r2SCAN+rVV10 run on CsLiTcI6 (P312) finished: energy above the convex hull = 91 meV atom⁻¹, E_coh = 2.76 eV/atom, crystal density = 4.20 g/cm³, E_form (SOC) = -0.771 eV/atom